First-principles data

Crystal; Symmetry; System; Functional; Result; expt.
AcPdAs; P63/mmc; -; r2SCAN meta-GGA; "density 9.34 g/cm³; cohesive energy per atom 4.86 eV/atom; DOS(EF) 0.081 per eV per atom"; -
rhombohedral AlBa2SbO6; R-3m, no. 166; -; r2SCAN meta-GGA; "density 6.43 g/cm³; decomposition energy (negative if stable) 6 meV atom⁻¹; cohesive energy per atom 5.44 eV/atom"; -
orthorhombic Al5Hf2; Cmcm, no. 63; -; r2SCAN meta-GGA; "density 6.82 g/cm³; decomposition energy (negative if stable) 29 meV atom⁻¹; cohesive energy per atom 4.82 eV/atom; DOS(EF) 0.32 per eV per atom"; -
trigonal Sn2AuPd; P-3m1, no. 164; -; r2SCAN meta-GGA; "density 10.52 g/cm³; decomposition energy (negative if stable) -9 meV atom⁻¹; cohesive energy per atom 3.81 eV/atom; DOS(EF) 0.33 per eV per atom"; -
cubic Th7Se8; Fm-3m, no. 225; -; r²SCAN+rVV10; "density 9.21 g/cm³; decomposition energy (negative if stable) 21 meV atom⁻¹; cohesive energy per atom 6.24 eV/atom; DOS(EF) 0.70 per eV per atom"; -
reidite (ZrSiO4); I41/a; -; r2SCAN meta-GGA; "density 5.15 g/cm³; decomposition energy (negative if stable) 69 meV atom⁻¹; cohesive energy per atom 6.95 eV/atom"; density = 5.16 g/cm³ (reidite, scheelite type)
tetragonal CeCsTe4; P4/nbm, no. 125; -; r²SCAN+rVV10; "density 5.63 g/cm³; decomposition energy (negative if stable) 3 meV atom⁻¹; cohesive energy per atom 3.68 eV/atom"; -
TiTeSe; P3m1; -; r²SCAN+D4; "density 5.61 g/cm³; decomposition energy (negative if stable) -8 meV atom⁻¹; DOS(EF) 0.33 per eV per atom"; TiTeSe (CdI2 type, P-3m1): density = 5.79 g/cm³ (X-ray diffraction)
orthorhombic Cu2Mg3Sb3; Imm2, no. 44; -; r2SCAN meta-GGA; "density 5.49 g/cm³; decomposition energy (negative if stable) 18 meV atom⁻¹; cohesive energy per atom 2.91 eV/atom; DOS(EF) 0.26 per eV per atom"; -
Rh4GeSb2P; Pm; -; r2SCAN meta-GGA; "density 9.40 g/cm³; decomposition energy (negative if stable) 85 meV atom⁻¹; cohesive energy per atom 4.82 eV/atom; DOS(EF) 0.37 per eV per atom"; -
L21 GaTiFe2; -; -; r2SCAN meta-GGA; "density 7.19 g/cm³; decomposition energy (negative if stable) 103 meV atom⁻¹; cohesive energy per atom 4.40 eV/atom; DOS(EF) 1.41 per eV per atom"; -
orthorhombic LiVO4H2; Fdd2, no. 43; without spin polarization; r2SCAN meta-GGA; "density 2.76 g/cm³; cohesive energy per atom 4.69 eV/atom"; -